[GGA-PBE] Li2TlSb in Fm-3m, No. 225: mass density = 6.39 g cm⁻³, formation energy ΔE_cp relative to the most competing phases = 16 meV per atom, E_coh = 2.40 eV/atom